Calculated properties

crystal  case  theory  remark  result
H(ads) on bare Ir(111), atomic adsorption  areal density of adsorbates: 0.98 nm⁻²  vdW-DF2  -  length of the shortest adsorbate-to-surface H-Ir bond 1.61 Å
adsorbate-free Co (0001) facet  surface Co atom (bonded to 9 Co, and to C of the adsorbate; 0.1 Å above the adsorbate-free surface's top heavy atom; one of 2 alike) beside intact adsorbed aniline, adsorbed at an areal density of 1.19/nm²  r2SCAN ΔSCF on r2SCAN+rVV10 geometries  its lab check passed, but had no case like this; its calibration, in a metal, may not carry over; about the mean of a spin-split line  Co 2p3/2 BE (vs. EF, one-point calibration to experiment) 778.34 eV